DFT results

Formula & Theory & Result \\
\hline
tetragonal BaAu$_{2}$O$_{4}$ (112)/cubic silicon (110) stack & r2SCAN+rVV10 with HSE06 band edges & valence-band offset (BaAu$_{2}$O$_{4}$ minus Si) -1.81 eV; conduction-band offset (BaAu$_{2}$O$_{4}$ minus Si) 0.0818 eV \\
rhombohedral BBO (11$\bar{2}$0)/cubic strontium chloride (110) stack, coincidence cell 2 & r2SCAN+rVV10 with HSE06 band edges & valence-band offset (BaB$_{2}$O$_{4}$ minus SrCl$_{2}$) -0.237 eV; conduction-band offset (BaB$_{2}$O$_{4}$ minus SrCl$_{2}$) -0.160 eV \\
P212121 BaGeO3(001) on Pmc21 InGaN2(110) [wurtzite (10-10)] & r2SCAN+rVV10 with HSE06 band edges & valence-band offset (BaGeO$_{3}$ minus InGaN$_{2}$) -2.40 eV; conduction-band offset (BaGeO$_{3}$ minus InGaN$_{2}$) 1.51 eV \\
cubic zinc sulfide (110)/cubic silver chloride (110) stack, coincidence cell 4 & r2SCAN+rVV10 with HSE06 band edges & valence-band offset (ZnS minus AgCl) -0.448 eV; conduction-band offset (ZnS minus AgCl) 0.597 eV \\